F_Al in Al3Sc(111) (Al/Sc-terminated, site depth 2.5 Å), F relaxes off the site; rev-vdW-DF2; height h of F above the top atoms of the bare surface: -1.46 angstrom; F displacement from the ideal lattice site: 1.39 angstrom; nearest F–Al separation: 1.99 angstrom; nearest F–Sc separation: 2.21 angstrom; atoms-in-molecules (AIM) charge of fluorine: -0.96 e; maximum displacement of the host atoms: 0.39 angstrom